According to r²SCAN, an O atom (bonded to 1 In, 1 Ga and 1 Zn; to 2 In, 1 Ga and 1 Zn without the defect; 1.85 Å from the defect) at interstitial H (charge +1; as a hydroxyl; nearest metals Zn at 2.4 Å, In at 2.5 Å, Zn at 2.8 Å, Zn at 2.9 Å and Ga at 3.2 Å) in amorphous InGaZnO4 with a low mass density of 4.75 g cm⁻³ (remark: not checked against measurements; a learned potential made the glass; includes a lasting rearrangement of the glass; without the cell's charged background, about 0.2 eV higher per unit of positive charge; with the core hole its sign may differ) has an O 1s BE shift (initial state only) vs. mean O BE of the defect-free film of 0.07 eV and an initial-state ΔBE(O 1s) vs. the same atom without the defect of -0.28 eV.